Calculated properties

## C [Fd-3m], N on C's site next to N on C's site, charge +1, spin 1/2, about D3d symmetry, nucleus: C with 4 C at 1.54 Å, 4.36 Å from the atom with the most spin, mean of 6 alike
HSE06 results
smallest-magnitude principal value of the ¹³C hyperfine tensor: 0.20 MHz
principal ¹³C hyperfine coupling constant of intermediate magnitude: 0.32 MHz
¹³C hyperfine tensor eigenvalue with the largest absolute value: 0.87 MHz
core-polarization correction to the ¹³C Fermi-contact hyperfine coupling: -0.02 MHz

## Ti(NMe2)4 adsorbed on bare hexagonal La2O3(0001), associative (non-dissociative) adsorption at 0.83 nm⁻²
rev-vdW-DF2//r2SCAN+rVV10 results
remark: not checked against measurements
energy of adsorption, negative when adsorption is favorable: -1.57 eV

## otherwise H-covered Si(110), band of the antisymmetric deformation of CH3 bonded to Ga (mixed with the antisymmetric deformation of CH3 bonded to Si; 4 modes per cell) at the reacting site after the step Ga(CH3)3(g) → Ga(CH3)2* + CH3* (at two bonded surface atoms (bare Si and bare Si)), 1.3 nm² cell
r2SCAN+rVV10 results
remark: not checked against measurements; the product may have lower forms
IIR per cell (E ⊥ surface): 0.7 km/mol

## wurtzite AlN [#186], V_N–V_Al center, M_tot = 1 μ_B at q = -1, M_tot = 0 μ_B at q = -2
DD-r2SCAN results
ΔQ in the one-dimensional configuration coordinate diagram (-1/-2): 2.23 amu^½ Å
largest shift in atomic position between the relaxed -1 and -2 charge states: 0.30 Å

## O vacancy with added NH near the interface of SiO2 on relaxed Si0.25Ge0.75(001), within non-crystalline SiO2, 0.0 Å from interface no. 1
HSE06 results
remark: one site in one model; the passivant doesn't stay bonded at the defect; its rebonding leaves an atom further out short of a bond; not checked against measurements
energy released on binding a free NH radical (positive if bound), charge -1 throughout: 5.52 eV
energy released on binding a free NH radical (positive if bound), charge -2 throughout: 6.18 eV

## the gas-phase protolysis Ta(NH2)I4 + NH3 → Ta(NH2)2I3 + HI
ωB97X-D3(BJ) results
molar entropy of the transition structure for elementary step 1 of 2 on the singlet PES relative to the separated reactants (298 K, 1 bar): -154.9 J/(mol K)
zero-point energy contribution to the transition-state enthalpy relative to the separated reactants (singlet pathway, step 1 of 2): 6.7 kJ/mol

## 2H-MoTe2 [P63/mmc], Sr on Mo's site
G₀W₀@r2SCAN + r2SCAN+rVV10 relaxation energies results
remark: not converged with the cell's size; not checked against measurements
transition level ε(0/-1) measured from the VBM: 0.34 eV

## amorphous In-Zn-O with In:Zn = 1:5, Zn atom (bonded to 4 O; 2.98 Å from the defect) at an O vacancy with one H 3.5 Å away (charge -1; as H on metal; the missing O was bonded to 1 In and 3 Zn; the metals nearest to the vacant site are In at 1.6 Å, Zn at 1.9 Å, Zn at 2.6 Å, Zn at 2.6 Å and Zn at 3.0 Å)
HSE06 on r2SCAN geometries results
remark: such values missed their lab check; a learned potential made the glass; metals trap two of the electrons, and in HSE06 such forms are almost never as stable as charge +1; includes a lasting rearrangement of the glass
⁶⁷Zn C_Q: -23.6 MHz

## HfZrO4 [#7], W_Hf–Al_Zr center, polar orthorhombic phase, Hf and Zr in alternate (001) planes, charge -1, spin 1, about C1 symmetry, nucleus: W with 7 O at 2.02 to 2.27 Å, part of the defect and with the most spin
DD-PBE0 on HSE06 geometries results
remark: transition-metal guests' couplings missed their lab check; the orbital term is left out, and may be large; the isotropic part lacks core polarization
dipolar hyperfine constant T(¹⁸³W) (A∥ = A_iso + 2T): 8.85 MHz

## reaction Ru(acac)* + H* → Ru* + Hacac* on Al/Ru-terminated RuAl(110), Hacac: acetylacetone (enol), acac: acetylacetonate
optB88-vdW//rev-vdW-DF2 results
remark: the same calculation in rev-vdW-DF2 missed its lab check; the saddle is only one stage's, and another may be higher; a much lower path may exist; DFT didn't follow the whole path
barrier height from the separately adsorbed reactants: 2.02 eV

## alpha-cristobalite SiO2 (101) surface carrying 4.9 × 10¹⁴ single silanols/cm², band of the bend of OH bonded to Si (the highest in wavenumber of 3 such; one mode per cell) at the reacting site after the step O-H* + Si(nPr)(OMe)3 → O-Si(OMe)3* + C3H8, simulation cell of 1.6 nm²
rev-vdW-DF2 results
remark: not checked against measurements; the product may have lower forms
IIR per cell (E ⊥ surface): 5.3 km/mol

## β-Si3N4 [#176], Re_Si, charge 0, spin 1/2, about Cs symmetry, nucleus: Si with 4 N at 1.71 to 1.75 Å, 2.98 Å from the atom with the most spin, mean of 2 alike
r2SCAN on HSE06 geometries results
remark: the isotropic part lacks core polarization
²⁹Si Fermi contact term: -1.24 MHz
anisotropic ²⁹Si hyperfine constant b (A∥ = a + 2b): -1.02 MHz

## an O vacancy near the interface of SiO2 on 4H-SiC(1-100), 4.4 Å into the amorphous SiO2 from interface 1, at a site bonded to 2 Si
HSE06 results
remark: one site in one model; a metastable level; this method missed its lab check
+1/0 trap level above the valence band edge of amorphous SiO2: 2.30 eV
trap depth below the conduction band of amorphous SiO2, +1/0 transition: 5.17 eV

## HF-mediated scission, with H3O⁺ present, of the Ge-Ge σ bond in GeH(OH)2-GeH3 in water (cluster model of germanium), with 3 extra waters treated explicitly, 1 mol L⁻¹ preassembled etchant, via an associative path other than the lowest path identified
r2SCAN-D4/SMD//B3LYP-D4 results
remark: this method missed its lab check; ωB97M-V's barriers for Ge and SiGe are far above those from measured etch rates
Gibbs free energy barrier at 25 °C (largest rise from the reactants or any preceding minimum): 155.9 kJ/mol

## monoclinic HfO2 [P21/c], La on Hf's site next to Sn on Hf's site, charge 0, spin 1/2, about C1 symmetry, nucleus: O with 1 O at 2.14 Å and 3 Hf at 2.16 to 2.18 Å, with the most spin
DD-PBE0 on HSE06 geometries results
isotropic hyperfine interaction with the oxygen-17 nucleus: -61.3 MHz
anisotropic ¹⁷O hyperfine coupling constant b (A∥ = a + 2b): -93.1 MHz
quadrupolar coupling constant χ of oxygen-17: -8.87 MHz
spin density integrated over the atom's Voronoi cell: 0.573 electrons

## the reactant complex of the gas-phase oxidative addition PtCl2(CO) + H2S → PtH(SH)Cl2(CO), singlet
r2SCAN-D4//ωB97X-D3(BJ) results
remark: not checked against measurements
relative enthalpy ΔH at 298 K (isolated reactants taken as zero): -135.5 kJ/mol

## (111)-oriented germanium in which every top surface atom carries one H atom, etch step (*Ge)3Ge(OH) + H2O(g) + NH3(g) → (*Ge)2Ge(OH)2 + *GeH + NH3(g) (H2O breaking the Ge-Ge back bond, with NH3 as the proton's relay), in-plane cell area of 1.25 nm²
HSE06-D3(BJ)//r2SCAN+rVV10 results
remark: its k-points omit Γ, so the gap may be too wide
bottom of the slab's unoccupied states relative to vacuum at the end of the step, with any evolved gas removed: -3.16 eV

## a-InGaZnO4 (6.9 OH/nm²), C atom (bonded to 3 F and C; one of 2 alike) of intact adsorbed hexafluoroacetylacetone (enol), 0.86 nm⁻² coverage
r2SCAN ΔSCF on r2SCAN+rVV10 geometries results
remark: not checked against measurements; one small patch, and a learned potential made the glass; the surface is metastable, as it has a lower form; at best metastable, as a reacted form is lower; a bond of the surface opens
C 1s BE shift relative to the free Hhfac molecule (C bonded to 3 F and C), 2-atom average: -1.69 eV
initial-state part of the C 1s shift (relative to C bonded to 3 F and C in gaseous Hhfac, a mean over 2 such atoms): -0.71 eV
final-state (screening) part of the C 1s shift (relative to C bonded to 3 F and C in gaseous Hhfac, a mean over 2 such atoms): -0.98 eV

## amorphous In-Ga-O with In:Ga = 2:1, O atom (bonded to 4 In; 3.07 Å from the defect) at interstitial H (charge -1; as H on metal; nearest metals In at 2.0 Å, In at 2.0 Å, Ga at 3.0 Å, Ga at 3.2 Å and In at 3.5 Å)
HSE06 on r2SCAN geometries results
remark: such values missed their lab check; a learned potential made the glass; usually not the lowest form at this charge; includes a lasting rearrangement of the glass
C_Q(¹⁷O): 2.01 MHz

## ZnF2(110), reaction Zn(en)* + 2 F* → Zn vacancy + ZnF2(en)(g) (en = ethylenediamine) at a top Zn atom (originally bonded to 5 F), 1.65 nm² cell
r2SCAN+rVV10 results
remark: not checked against measurements
energy cost of releasing the etch product from the surface into the gas phase: 5.40 eV

## NiAl [Pm-3m], Os migration by the vacancy mechanism, starting from Os on Al's site and a vacancy of Al, whose lowest pair has Os moved to Ni's site
RPBE on r2SCAN geometries results
remark: not checked against measurements; a lower, disordered structure isn't counted
binding energy of the solute–vacancy pair (positive values mean binding): 0.41 eV

## bixbyite In2O3 [#206], Cd_In, charge +1, spin 1, on the In site with 6 O at a mean 2.19 Å, about C2 symmetry, nucleus: In with 6 O at 2.13 to 2.19 Å, 2.19 Å from the atom with the most spin, mean of 2 alike
PBEsol on HSE06 geometries results
remark: a lower, rearranged state exists
indium-115 quadrupole coupling constant eQV_zz/h: -95.5 MHz
spin density integrated over the atom's Voronoi cell: -0.004 electrons

## gaseous NO3, name: the neutral radical of the nitrato ligand
binary-encounter-Bethe (BEB) theory on G0W0 levels//ωB97X-D3(BJ) results
remark: not checked against measurements
total ionization cross section at an incident electron energy of 15 eV: 0.182 Å²
total ionization cross section at an incident electron energy of 20 eV: 1.00 Å²
total ionization cross section at an incident electron energy of 30 eV: 2.74 Å²
total ionization cross section at an incident electron energy of 50 eV: 4.66 Å²
total ionization cross section at an incident electron energy of 70 eV: 5.44 Å²
total ionization cross section at an incident electron energy of 100 eV: 5.75 Å²

## V_O + 2H defect close to the interface of HfO2/SiO2 on Si0.75Ge0.25(001) strained to match Si, a-SiO2 region, distance d = 1.3 Å from interface 1, SiO2 on the top Si0.75Ge0.25(001) face
r²SCAN results
remark: one site in one model; not checked against measurements
binding energy (positive if bound) relative to 2 separate atoms of interstitial H 1.2 Å into the amorphous SiO2 (Fermi level at the VBM of Si0.75Ge0.25): 1.59 eV
binding energy (positive if bound) relative to 2 separate atoms of interstitial H 1.2 Å into the amorphous SiO2 (Fermi level at mid-gap of Si0.75Ge0.25): 1.02 eV
binding energy (positive if bound) relative to 2 separate atoms of interstitial H 1.2 Å into the amorphous SiO2 (Fermi level at the CBM of Si0.75Ge0.25): 0.45 eV

## gaseous SMe⁺, singlet, rearranged, cation of: methanethiyl radical
ωB97X-D3(BJ) results
minimum interatomic separation between C and H: 1.087 Å
C-S internuclear distance: 1.609 Å

## hexagonal Ti2AlC [#194], Rh_Al
RPBE on r2SCAN geometries results
remark: not checked against measurements
defect formation energy of dissolved Rh, chemical potentials fixed by bulk Rh and bulk Al: 0.57 eV

## MgZnO2 (Pmc21) with F on 6.25% of the O sites (2.6×10²¹ cm⁻³), ordered alloy, periodic array of neutral dopants, site beside 2 Mg and 2 Zn, at the undoped r2SCAN lattice, site symmetry m, no spin-orbit coupling
LAK on r2SCAN geometries results
remark: not checked against measurements; another form is close in energy, and other methods may prefer it
doped-to-undoped band velocity ratio at the Fermi surface, corrected for supercell band folding: 0.99
spectral weight retained by the unfolded band at EF: 94 %
F-projected weight of the band at EF: 2.8 %
site-projected band weight at the Fermi surface (replaced atom, before doping): 3.5 %

## nitrogen outdiffusion at the molybdenum (100) surface, weakest-bound of 4 N adatoms per supercell (5.0 atoms/nm²), from its preferred site 2.15 to 4.3 Å below the surface to its preferred subsurface site in the top 2.15 Å, others still adsorbed
BEEF-vdW + harmonic transition-state theory on rescaled rev-vdW-DF2 geometries and vibrations results
remark: not checked against measurements
log₁₀(k/s⁻¹) at 200 °C: -7.6
log₁₀(k/s⁻¹) at 300 °C: -4.0
log₁₀(k/s⁻¹) at 400 °C: -1.5

## bare (001) surface of monoclinic ZrO2, etch step *ZrBr2 + HBr(g) → *ZrBr2-Br + H (on 1 O), where Br is shared with Zr (HBr splitting its H-Br bond; once the site has reacted with 2 HBr), in-plane cell area of 1.07 nm²
rev-vdW-DF2//r2SCAN+rVV10 results
remark: not checked against measurements; a barrierless path may exist; the molecule first splits at other atoms; the product isn't quite the equation's; the saddle may be that of another motion; the surface is metastable, as it has a lower form
activation barrier in the backward direction from an intermediate: 0.26 eV

## tetragonal BaTiO3, Ar_i
HSE06 results
remark: the perfect host is probably unstable at 0 K; the guest may have taken a host atom's site
shortest Ar–O separation, defect charge +2: 2.32 Å
shortest Ar–O separation, defect charge 0: 2.45 Å

## θ-Al2O3 [#12], H_i–V_Al center, charge 0, spin 1, on the Al site with 4 O at a mean 1.77 Å, about C1 symmetry, nucleus: O with 3 Al at 1.80 to 1.94 Å, 4.78 Å from the atom with the most spin
DD-PBE0 on HSE06 geometries results
isotropic hyperfine interaction with the oxygen-17 nucleus: -28.6 MHz
anisotropic ¹⁷O hyperfine coupling constant b (A∥ = a + 2b): -38.7 MHz
quadrupolar coupling constant χ of oxygen-17: -6.61 MHz
spin density integrated over the atom's Voronoi cell: 0.466 electrons

## bare Al(100) slab, recoil ejection of Al from the surface, kick along the outward normal to Al, 12 Al-Al bonds to the surface, 2.03 Å below the highest atom, 1.27 nm² cell at 0 K
r²SCAN results
remark: this method missed its lab check on differences between elements' cohesive energies; not converged with the k-mesh
vertical dissociation energy for removing a neutral aluminum atom at fixed geometry: 4.86 eV